{"formula": "K2La2SiC3O12", "sg": "Pm", "xc": "DFT (PBEsol)", "mean distance from C to its 3 nearest neighbours [Å]": 1.296, "mean distance from Si to its 3 nearest neighbours [Å]": 1.571}